Calculated properties

## Lu2O2Se (space group P63/mmc)
MACE-MPA-0 (machine-learned potential) results
C44: 70.83 GPa
Poisson's ratio (Voigt–Reuss–Hill average): 0.262
longitudinal sound speed in the polycrystalline material: 4.717 km/s
transverse wave speed cT in a polycrystalline solid: 2.679 km/s
Debye temperature from elastic wave velocities: 351.1 K

## Ti2IrCo (space group R-3m), point defect Ta_{Ti}, 1/16 substitution
r2SCAN results
N(E) within ~0.4 eV of EF: 0.539 states/eV per atom
total spin moment per cell: 0.015 μ_B
maximum local spin moment: 1.595 μ_B

## Ag3SiTe4 (space group Pmn2_1)
PET-OMAD-S (machine-learned potential) results
Hill-averaged shear modulus GH: 9.79 GPa
Hill-averaged Young's modulus: 27.45 GPa
Poisson's ratio (Voigt–Reuss–Hill average): 0.402
longitudinal sound speed in the polycrystalline material: 3.144 km/s
transverse wave speed cT in a polycrystalline solid: 1.271 km/s
Debye temperature from elastic wave velocities: 138.6 K

## Hf2ZrNbS8 (space group P3m1), point defect Cl_{S} (site 1 of 8), 1/32 substitution
rVV10 results
N(E) within ~0.4 eV of EF: 0.323 states/eV per atom